orthorhombic MoCoNi2Si5 (Imm2, #44); r2SCAN; heat of formation -0.29 eV per atom
tetragonal MgSc5Ir4 (P4/mmm, #123); PBEsol; heat of formation -0.83 eV per atom
SrCaNF (R3m); optB86b-vdW (remark: doubtful: it includes the strain energy of another functional's geometry); heat of formation -2.14 eV per atom
tetragonal Ag6InSb (I4/mmm, #139); MS-PBEl; heat of formation 0.00 eV per atom
rhombohedral K4CdP2 (R-3m, #166); PET-OMat-S (machine-learned potential); heat of formation -0.37 eV per atom
hexagonal Hf3CoNi2Al3 (P-62m, #189); HSE06; heat of formation -0.56 eV per atom
InBiS2 (P21/m); PBEsol; heat of formation -0.45 eV per atom
hexagonal Ti2C (P-62m, #189); HSE06 (remark: doubtful: it includes the strain energy of another functional's geometry); heat of formation -0.45 eV per atom